Calculated properties

Compound & Space group & System & Method & Remark & First (lowest) phonon-scattering resonance frequency, from phase shifts, whether sharp or broad [THz] \\
\hline
3C-SiC & F-43m & Fe on Si's site, charge +1, 1 unpaired electron & HSE06 (partly with r2SCAN force constants) + T-matrix & not checked against measurements; the defect's scattering is probably a little low; a charged defect's resonance can depend on the cell's size; leaves out scattering by the defect's spin or reorientation; from a small supercell, whose images affect the defect strongly & 6.4 \\
Si & - & Ag_{Si}, q = +1 & r2SCAN + T-matrix & not checked against measurements; rough, as its electronic state depends on the k-points; sensitive to a small gap between the defect's levels & 1.5 \\